A C-for-O substitution adjacent to an interstitial H atom (C_O–H_i) in c-In2O3 (spin magnetic moments of 0 and 1 μB in charge states +3 and +2, respectively, metastable in charge state +3) was studied in DFT-HSE06 (remark: it has rearranged away from the named sites; one charge is never the lowest (negative U); the host also self-traps holes; from an extrapolated curve; such barriers missed their lab check, and real ones can be far lower), where its Marcus capture barrier (hole capture at charge +2) equals 0.00 eV.